Calculated properties

MnSnI4 [C2/m] by r2SCAN+U -> bulk modulus K 10 GPa
LiTaTeO6 [R3] by r2SCAN -> bulk modulus K 123 GPa
Co3FeS8 [R-3] by r2SCAN -> bulk modulus K 124 GPa
Ca3Cu2Sn2P4 [P-3m1] by r2SCAN+rVV10 -> bulk modulus K 51 GPa
RuCuGa2 [Fm-3m] by r2SCAN -> bulk modulus K 174 GPa
hexafluoroethane [C2/m] by r2SCAN+rVV10 -> bulk modulus K 12 GPa
In5P3Te3 [Pc] by r2SCAN+rVV10 -> bulk modulus K 46 GPa
LaY7O12 [C2/c] by r2SCAN+rVV10 -> bulk modulus K 149 GPa
iron disilicide [Cmce] by r2SCAN+rVV10 -> bulk modulus K 200 GPa; vs experiment: bulk modulus = 243.5 GPa
TaPt3 [P21/m] by r2SCAN -> bulk modulus K 285 GPa
Ca3Ga3N5 [P-1] by PBEsol -> bulk modulus K 105 GPa
Zn4Cr3P8O28Se [P1] by r2SCAN+U -> bulk modulus K 62 GPa
orthorhombic MgB12C2 by r2SCAN -> bulk modulus K 234 GPa
MgMn9Co8Al18 [C2/m] by r2SCAN -> bulk modulus K 102 GPa
Y2TeSe2 [Immm] by r2SCAN+rVV10 -> bulk modulus K 44 GPa
HgAl2Te4 [I-4] by r2SCAN+rVV10 -> bulk modulus K 34 GPa